r²SCAN+rVV10 predicts that H2 adsorbed on amorphous WO3 with 4.1 OH per nm² (a model of tungsten's native oxide), carrying the product of O-H* + RuCp2 → O-Ru(C5H5)* + CpH (supercell area of 1.46 nm²) (remark: one patch of a glass that a learned potential made; the precursor's own reaction is doubtful) has a shortest distance from the molecule's H to the surface's O of 2.64 Å and a net Bader charge of the adsorbed molecule of 0.00 e.
rev-vdW-DF2//r²SCAN+rVV10 gives the reaction [C4H9S]* + InCp → C5H5* + [C4H9S]In (InCp = (cyclopentadienyl)indium) at a full inhibitor layer of butanethiol (bound by BuSH → C4H9S* + ½ H2; 5.6 per nm²) on pristine (100) surface of TiN (supercell area of 1.78 nm²) (remark: not checked against measurements; from a constrained structure, not a true saddle; the reference layer relaxed to a lower form) a transition-state energy (relative to the separated reactants) of 3.50 eV and an activation barrier (from the adsorbed state) of 3.74 eV.
transition-state theory on rev-vdW-DF2//r²SCAN+rVV10 gives MoF6 adsorbed on a full inhibitor layer of pyridine (bound by pyridine → C5H4N* + ½ H2; 4.6 per nm²), less one molecule per cell, on bare molybdenum(110) (supercell area of 1.54 nm²) (remark: not checked against measurements; the inhibitors move aside, over an unknown barrier; with estimated vibrations) a Arrhenius activation energy of molecular desorption (400 °C) of 2.08 eV, a log10 of the rate constant of molecular desorption in s⁻¹ (250 °C) of -3.8, a log10 of the rate constant of molecular desorption in s⁻¹ (400 °C) of 0.7 and a log10 of the rate constant of molecular desorption in s⁻¹ (550 °C) of 3.5.
r²SCAN+rVV10 gives the reaction Ge-H* + MoOCl4 → Ge-Cl* + MoHOCl3 on Si₀.₅Ge₀.₅(100) carrying OH on the Si and H on the Ge of each dimer, alternately on either side of the row (supercell area of 1.22 nm²) (remark: one random arrangement of the alloy) a length of the new Ge-Cl bond in the product of 2.26 Å.
optB88-vdW//r²SCAN+rVV10 gives the reaction HfCl4 → HfCl3* + Cl* at a full inhibitor layer of aniline (bound by aniline → C6H6N* + ½ H2; 3.4 per nm²), less one molecule per cell, on clean tungsten-terminated WC(0001) (supercell area of 0.88 nm²) (remark: not checked against measurements; from a constrained structure, not a true saddle; the layer has a lower form) a transition-state energy (relative to the separated reactants) of -2.13 eV.
transition-state theory on rev-vdW-DF2//r²SCAN+rVV10 gives the reaction [C6H13S]* + Ru(tmm)(CO)3 → [C6H13S]Ru(tmm)(CO)2* + CO (Ru(tmm)(CO)3 = tricarbonyl(trimethylenemethane)ruthenium) at a full inhibitor layer of hexanethiol (bound by HexSH → C6H13S* + ½ H2; 6.1 per nm²), less one molecule per cell, on bare copper(111) (in-plane cell area 1.48 nm², pressure of the gas 10 Pa) (remark: not checked against measurements; a structure isn't fully relaxed; from a constrained structure, not a true saddle; with estimated vibrations) a log10 of the rate constant of the reaction from the adsorbed state in s⁻¹ (250 °C) of -21.7 and a log10 of the reaction probability per collision (250 °C) of -35.6.
transition-state theory on r²SCAN+rVV10 gives the reaction Ru(tmm)(CO)3 → C7H5O3Ru* + H* (by C-H scission, and then H2O leaves to the gas; Ru(tmm)(CO)3 = tricarbonyl(trimethylenemethane)ruthenium) at a full inhibitor layer of (dimethylamino)trimethylsilane (bound by SiMe3(NMe2) + H* → SiC3H9* + C2H7N; 2.8 per nm²) on OH-terminated wz-CoO(0001), 5.7 bridge-bonded OH per nm², a model for cobalt's native oxide (in-plane cell area 1.40 nm², pressure of the gas 10 Pa) (remark: not checked against measurements; with estimated vibrations) a Arrhenius activation energy of desorption of the gaseous product (250 °C) of 1.11 eV, a log10 of the prefactor of desorption of the gaseous product in s⁻¹ (250 °C) of 16.8 and a log10 of the rate constant of desorption of the gaseous product in s⁻¹ (250 °C) of 6.0.
transition-state theory on optB88-vdW//r²SCAN+rVV10 gives the reaction O-[C6H12BO2]* + MoO2Cl2 → O-MoO2Cl* + [C6H12BO2]Cl at a full inhibitor layer of pinacolborane (bound by HBpin + H* → BC6H12O2* + H2; 2.7 per nm²) on amorphous Al₂O₃ with 7.2 OH per 100 Å² of surface (in-plane cell area 1.11 nm², pressure of the gas 10 Pa) (remark: not checked against measurements; an unconfirmed saddle; one patch of a glass that a learned potential made; the slab has a lower form; with estimated vibrations) a log10 of the net rate per site in s⁻¹, ignoring competing reactions (250 °C) of -2.7, a log10 of the net rate per site in s⁻¹, ignoring competing reactions (400 °C) of -2.4 and a log10 of the net rate per site in s⁻¹, ignoring competing reactions (550 °C) of -2.1.
transition-state theory on rev-vdW-DF2//r²SCAN+rVV10 predicts that tetrakis(dimethylamido)hafnium adsorbed on a full inhibitor layer of phenylphosphonic acid (bound by PhPO3H2 → PC6H6O3* + ½ H2; 2.0 per nm²) on bare W(110) (1.48 nm² cell, gas at 10 Pa) (remark: not checked against measurements; with estimated vibrations) has a log10 of the equilibrium fractional coverage by the intact molecule, ignoring reactions (250 °C) of -8.1.
rev-vdW-DF2//r²SCAN+rVV10 gives the reaction Cu(dmap)2 → C10H23CuN2O2* + H* (by C-H scission; Cu(dmap)2 = bis(1-dimethylamino-2-propoxo)copper) on bare ruthenium(0001) (supercell area of 1.57 nm²) (remark: not checked against measurements; other bonds change too) a reaction energy (from the separated reactants to the adsorbed products) of -4.45 eV.
transition-state theory on r²SCAN+rVV10 predicts that the reaction C8H11O2Si* + H2O → C8H12O3Si + H* at a full inhibitor layer of trimethoxy(phenyl)silane (bound by SiPh(OMe)3 + H* → SiC8H11O2* + CH4O; 2.1 per nm²) on amorphous SiO₂ with 4.1 OH per 100 Å² of surface (in-plane cell area 1.45 nm², pressure of the gas 10 Pa) (remark: this method missed its lab check on layers' densities and losses; one patch of a glass that a learned potential made; the slab has a lower form) has a Arrhenius activation energy of desorption of the gaseous product (250 °C) of 0.88 eV, a log10 of the prefactor of desorption of the gaseous product in s⁻¹ (250 °C) of 19.0 and a log10 of the rate constant of desorption of the gaseous product in s⁻¹ (250 °C) of 10.5.
RPBE//r²SCAN+rVV10 predicts that the reaction Ru(acac)2(CO)2 → Ru(acac)2(CO)* + CO* (Ru(acac)2(CO)2 = bis(acetylacetonato)dicarbonylruthenium) on bare Pt(111) (1.67 nm² cell) (remark: r2SCAN+rVV10 missed its lab check on barriers; its electronic state is in doubt) has a transition-state energy (relative to the separated reactants) of 1.65 eV.